Calculated properties

- porous organosilicate glass (SiCOH) with two methyl groups to three Si (modelled as Si27C18O45H54), reaction Si-CH3 + NH3 → Si-NH2 + CH4 of one molecule with one Si-CH3 bond, at one 1.83 Å bond picked as typical, with the attacked Si bonded to 3 O and 1 C, and the leaving C to 3 H and 1 Si at angles of 110°, 110° and 112° to the bond: r2SCAN+rVV10 (remark: the glass is a bond-switching model) calculated band gap at Γ of the host cell before the molecule is added 6.33 eV, calculated supercell band gap at Γ with the unreacted molecule nearby 5.04 eV, calculated Γ-point band gap of the cell at the transition state 4.79 eV, calculated zone-center band gap of the reacted supercell 5.46 eV
- pristine monoclinic HfO2(001), etch step (*F)3(*O)2(*OH)HfF → the surface without it + HfF4(g) (HfF4 leaving; once the site has reacted with 4 HF), periodic surface cell, 1.06 nm² in area: r2SCAN+rVV10 (remark: the surface is metastable, as it has a lower form) ZPE correction to ΔE_r to the separated products -0.06 eV
- low (α) cristobalite SiO2(101) with 4.9 nm⁻² single silanols, after Cl substitution of 3.7 nm⁻² OH, periodic surface cell, 1.63 nm² in area: HSE06//r2SCAN+rVV10 ΔV_vac relative to the unmodified surface, referenced to the bulk-like potential in the slab interior 0.50 eV
- dissociation step *SiH(CH3)3 → *SiH(CH3)2 + *CH3 on the (110) facet of W: rev-vdW-DF2 (remark: this method missed its lab check; the path may rise further; it probably has a faster way to split; only an estimate, as no saddle converged; a reactant or product has no intact minimum) energy of the activated complex relative to the reactant in the gas phase -0.92 eV
- pristine Ru(0001), HfCl4 adsorbed on a full inhibitor layer of benzotriazole (bound by benzotriazole → C6H5N3*; 1.9 per nm²), less one molecule per cell,, 1.57 nm² of surface per supercell: optB88-vdW//r2SCAN+rVV10 (remark: not checked against measurements) molecular ΔE_ads (negative for binding) -2.67 eV
- Ti(C2H4)I3* → TiI3* + C2H4* on Al-terminated Al3Ti(110): harmonic transition-state theory on RPBE//rev-vdW-DF2 (remark: the program warned about an electronic state) log10(k_f/s⁻¹) at 200 °C 9.7, log10(k_f/s⁻¹) at 300 °C 10.4, log10(k_f/s⁻¹) at 400 °C 10.8, log10 of the reverse reaction rate per site in s⁻¹ at unit coverages and 300 °C 11.2
- step NH* + O* → OH* + N* on the (321) facet of Mo: harmonic transition-state theory on r2SCAN+rVV10//rev-vdW-DF2 (remark: the same calculation in rev-vdW-DF2 missed its lab check on barriers) log10 k_fwd (s⁻¹ per site, unit coverages) at 200 °C 3.4, log10 k_fwd (s⁻¹ per site, unit coverages) at 300 °C 5.0, log10 k_fwd (s⁻¹ per site, unit coverages) at 400 °C 6.2, log10 of the reverse reaction rate per site in s⁻¹ at unit coverages and 300 °C 9.5
- bare Al(111) surface, surface Al atom (bonded to 8 Al, and to O of the adsorbate; 0.3 Å above the adsorbate-free surface's top heavy atom; one of 2 alike) beside intact adsorbed acetic acid, surface concentration Γ = 0.91 nm⁻²: r2SCAN+rVV10 shortest Al-Al bond distance 2.74 angstrom, max. Al-Al bond distance 3.01 angstrom, r(Al_surf–O_ads) 1.80 angstrom
- RuCl3 on CsCl-structured RuSi(110), mixed Ru/Si termination: optB88-vdW//rev-vdW-DF2 (remark: the same calculation in rev-vdW-DF2 missed its lab check) adsorption energy E_ads (negative = bound) -4.28 eV, formation energy (reference species: Ru(s), HCl(g), H2(g)) -1.83 eV
- amorphous oxide of In and Zn in the atomic ratio 1:3, Zn atom (bonded to 5 O; 3.95 Å from the defect) at an O vacancy (charge +2; the missing O was bonded to 1 In and 3 Zn; nearest metals Zn at 1.9 Å, In at 2.6 Å, Zn at 2.7 Å, Zn at 2.7 Å and Zn at 3.1 Å): r²SCAN (remark: such values missed their lab check; a learned potential made the glass; the sign means little, as η is near 1) C_Q(⁶⁷Zn) 18.1 MHz, EFG asymmetry parameter η 0.96
- polar-face SiO2/4H-SiC structure with one C atom near the interface replaced by Si, 4H-SiC(000-1) C face against SiO2, interface 2, 5.8 Å into the 4H-SiC, 4 Si nearest neighbours: TASK (remark: one site in one model; the same calculation in HSE06 missed its lab check) effective Hubbard correlation energy U of the defect at charge +1 0.50 eV
- Rh(CH2CHCCH2)Cp adsorbed on Rh(211): rev-vdW-DF2 net QTAIM charge on the adsorbate -0.36 e, adsorbate-induced work function change, one adsorbate per 1.78 nm² -0.69 eV, highest harmonic wavenumber of the adsorbate 3116 cm-1
- reaction Al(N(CH3)2)(dmap)* → Al(dmap)* + N(CH3)2* on Al/Ni-terminated NiAl(110), dmap: 1-dimethylamino-2-propoxide: optB88-vdW//rev-vdW-DF2 (remark: the same calculation in rev-vdW-DF2 missed its lab check) activation energy from the adsorbed reactant 1.05 eV
- EtOH/Cu(100) (clean surface), molecular adsorbate, areal density 0.99 nm⁻²: vdW-DF2 (remark: the same calculation in r2SCAN+rVV10 missed its lab check) adsorption energy (negative if bound) -0.44 eV
- bare C54-TiSi2(001), C atom (bonded to 3 H and Al, and to Ti of the surface; one of 2 alike) of intact adsorbed AlMe2(OiPr), coverage 0.64 per nm²: r2SCAN+rVV10 (remark: the thin slab distorts; the surface is metastable, as it has a lower form; a bond of the surface opens) shortest C–H bond 1.10 angstrom, maximum bond distance r_max(C–H) 1.11 angstrom, interatomic distance between bonded C and Al atoms 2.05 angstrom, distance from adsorbate C to the bonded surface Ti atom 2.65 angstrom, height h above the top non-H atom of the adsorbate-free slab 2.5 angstrom
- Si–Si bond scission by HF2⁻ in water for the silicon model cluster SiH2(OH)–Si(OH)3, associative attack at 1 molar etchant, with 3 more water molecules included explicitly: ωB97M-V/C-PCM//B3LYP-D4 (remark: this method missed its lab check; in ωB97M-V/SMD it lies below a neighboring minimum, so is no barrier from that side) Gibbs free energy change at 25 °C from the separated reactants to transition state 4 (H-transfer step) 46.1 kJ/mol
- gas-phase reaction IrCl(PF3)2 + NH3 → Ir(NH2)(PF3)2 + HCl: transition-state theory on CCSD(T)//PBE0-D3(BJ) (remark: not checked against measurements; the saddle lies below the separated products; the barrier from the reactants' complex may be much higher) log10 k_eff (s⁻¹) per molecule at 100 Pa co-reactant pressure and 200 °C -3.6, log10 k_eff (s⁻¹) per molecule at 100 Pa co-reactant pressure and 300 °C -2.5, log10 k_eff (s⁻¹) per molecule at 100 Pa co-reactant pressure and 400 °C -1.7
- gaseous TiF4(CO)⁺, doublet, in loosely held pieces, cation of: carbonyltetrafluorotitanium: ωB97X-D3(BJ) (remark: DFT may falsely share the charge between the ion's pieces) ZPE correction 0.442 eV, lowest harmonic vibrational frequency 33 cm-1, highest harmonic vibrational frequency 2190 cm-1
- amorphous oxide of In and Zn in the atomic ratio 1:1, In atom (bonded to 5 O; 3.52 Å from the defect) at interstitial H (charge +1; as a hydroxyl; nearest metals Zn at 2.5 Å, In at 2.6 Å, In at 2.6 Å, Zn at 2.6 Å and Zn at 2.9 Å): r²SCAN (remark: not checked against measurements; a learned potential made the glass; includes a lasting rearrangement of the glass; without the cell's charged background, about 0.2 eV higher per unit of positive charge; with the core hole its sign may differ) initial-state ΔBE(In 1s) vs. the In mean in the defect-free film -0.01 eV, In 1s BE shift (initial state only, same atom, defective minus pristine) 0.04 eV
- SiH4 adsorbed on the hydroxylated bixbyite Y2O3 (111) surface (3.1 bridging OH nm⁻²), molecular adsorbate, areal density 0.52 nm⁻²: RPA+rSE@PBEsol//r2SCAN+rVV10 (remark: not checked against measurements) adsorption energy (negative if bound) -0.76 eV
- w-Zn0.67Mg0.33O with 4.17% S on the anion sublattice, zero pressure, one Zn32Mg16O46S2 SQS, single-domain state: r2SCAN+rVV10 (remark: this method missed its lab check) d33 15.5 pm/V, d31 -7.1 pm/V, d15 -11.1 pm/V, film piezoelectric modulus d33,f under substrate clamping, along c 7.65 pm/V
- the gas-phase dissociation InH2(NHMe)⁻ → InH(NHMe)⁻ + H: ωB97M-V//ωB97X-D3(BJ) (remark: not checked against measurements) energy of dissociation at 0 K 1.84 eV
- amorphous oxide of In and Ga in the atomic ratio 1:1, Ga atom (neighbours O at 1.86, 1.88, 1.90, 1.98 and 1.98 Å; nearest metal Ga at 2.88 Å; 3.92 Å from the defect) at an O vacancy (charge +2; the missing O was bonded to 2 In and 1 Ga; nearest metals In at 2.1 Å, In at 2.7 Å, Ga at 3.0 Å, Ga at 3.1 Å and Ga at 3.2 Å): r²SCAN (remark: such values missed their lab check; a learned potential made the glass; includes a lasting rearrangement of the glass) quadrupole interaction constant C_Q of the ⁷¹Ga nucleus 11.4 MHz, EFG asymmetry parameter η 0.81
- Al3Ni in Pnma, 0.2 at.% excess Ni: RPBE + dilute-defect thermodynamics (remark: the same calculation in r2SCAN missed its lab check on diffusion in compounds; a lower path may exist) c-axis effective activation energy for diffusion mediated by Ni vacancies at 300 °C, E_f + E_m 4.08 eV, E_a = E_f + E_m for diffusion along [001] mediated by Al antisite-vacancy pairs at 300 °C, effective value 6.62 eV, E_a = E_f + E_m for diffusion along [001] mediated by Ni antisite-vacancy pairs at 300 °C, effective value 1.99 eV
- La interstitial in a-SiBCN with 8% H, q = +1, cell-to-cell mean: DD-PBE0 on r2SCAN geometries (remark: not checked against measurements; the glass is a bond-switching model; the guest binds to a flaw of the glass in some cells; a lower path may be missing) E_m for migration 10 Å away from the lowest-energy site 3.45 eV
- substitutional Ru at the Ir site 0.8 Å below the Si-terminated IrSi(011) surface, cell edges b₀ < a₀ < c₀: rev-vdW-DF2 Ru height above the topmost atoms of the clean surface -0.99 angstrom, Ru displacement from the ideal lattice site 0.16 angstrom, nearest Ru–Si separation 2.38 angstrom, nearest Ru–Ir separation 2.82 angstrom, partial charge on Ru from Bader analysis -0.61 e, greatest distance moved by a host atom 0.07 angstrom
- cyclo[C(CH2CH3)CH2CH2CH2CH]* → cyclo[C(CH2CH3)CH2CH2CHCH]* + H* on Al/Ir-terminated IrAl(110): rev-vdW-DF2 (remark: not checked against measurements) ΔE_r (each adsorbed species calculated separately) -0.22 eV
- α-Al2O3 in R-3c, rhombohedral, C(O) center, 1×10²⁰ cm⁻³ defects in the +4 charge state, C displaced on relaxation into an interstitial–vacancy-like pair, without phonon–carrier scattering: PBEsol (partly with r2SCAN force constants) + T-matrix and Boltzmann transport (remark: the same calculation in r2SCAN missed its lab check on dopants that give free carriers; the defect's scattering is probably a little low) 300 K lattice thermal conductivity k_⊥c 23.6 W/m-K, phonon thermal conductivity parallel to the c-axis at T = 300 K 23.9 W/m-K
- isolated neutral H–K diatomic system, lowest state found, E(AB) − E(A) − E(B): scalar-relativistic MP2 (remark: not checked against measurements) energy relative to the separated atoms at R = 0.7 Å 27.09 eV, energy relative to the separated atoms at R = 0.8 Å 18.07 eV, energy relative to the separated atoms at R = 0.9 Å 12.75 eV, energy relative to the separated atoms at R = 1 Å 8.864 eV, energy relative to the separated atoms at R = 1.1 Å 6.162 eV, energy relative to the separated atoms at R = 1.2 Å 4.150 eV
- a-InGaZnO4 (low density, 5.24 g/cc), O atom (bonded to 2 In and 1 Ga; 3.15 Å from the defect) at an O vacancy (charge +2; the missing O was bonded to 1 In, 1 Ga and 1 Zn; nearest metals In at 2.3 Å, Zn at 2.4 Å, Ga at 2.8 Å, In at 3.1 Å and Ga at 3.4 Å): r²SCAN (remark: such values missed their lab check; a learned potential made the glass) ¹⁷O quadrupole coupling C_Q (eQV_zz/h) 4.77 MHz, EFG asymmetry parameter η 0.54
- single Zr_Al defect in the first atomic layer of Al3Sc(111) (Al/Sc termination): BEEF-vdW on rescaled rev-vdW-DF2 geometries (remark: the same calculation in rev-vdW-DF2 missed its lab check on pure metals) energy to replace one aluminum atom with zirconium using the elemental solids as reservoirs 0.80 eV, solute segregation energy (zero at the corresponding site 4.9 Å deep, negative where this site is more stable) -0.32 eV
- near-interfacial V_O in model 2 of an amorphous SiO2/InGaZnO4 bilayer, both layers amorphous, 0.5 Å into the amorphous SiO2 from interface 2, total charge +2, reaction: H in the O vacancy + H on a nearby anion → the vacancy + H2: HISS + transition-state theory with a kT/h prefactor (remark: one path at one site in one model; not checked against measurements) log10 of the backward rate constant in s⁻¹, including ZPE correction, at 125 °C 5.1, log10 of the backward rate constant in s⁻¹, including ZPE correction, at 400 °C 8.5